Computed values

HSE06 run on Ba2O(O2) in P4/mmm finished: calculated min. direct gap = 2.72 eV
r²SCAN+rVV10 run on Ca2YI6 in P2/m finished: enthalpy of formation = -1.70 eV atom⁻¹
r2SCAN run on Ag2BaSiS4 in I-42m finished: volumetric mass density = 4.58 g/cm³, energy relative to the most stable decomposition products = -29 meV per atom, crystal binding energy relative to isolated atoms = 4.10 eV atom⁻¹
r²SCAN+U run on TlMnO3 in Pnma finished: net spin moment = 0.79 μB/atom